compound  symmetry  method  volume [Å³ per atom]
Cu4Ni2Pt  R3m, No. 160  PET-OMat-S (machine-learned potential)  12.2
ordered Ta0.5Nb0.5O2  Pmmm, No. 47  PET-OMat-S (machine-learned potential)  12.1